First-principles data

[r²SCAN] SrAgO2 in P4/mmm, S substituting for O, 1 in 16 (remark: doubtful): average DOS within approximately ±0.4 eV of the Fermi level = 0.153 states/eV per atom
[HISS] Au₄Ag₄Sn in I4/mmm, V_Au×, periodic cell with 27 atoms: average DOS within approximately ±0.4 eV of the Fermi level = 0.225 states/eV per atom
[vdW-DF2] Pd2Ge3 in Pnma: average DOS within approximately ±0.4 eV of the Fermi level = 0.271 states/eV per atom
[HSE] Ti₃Si in Pm3̄n, V_Si×, periodic cell with 32 atoms: average DOS within approximately ±0.4 eV of the Fermi level = 1.027 states/eV per atom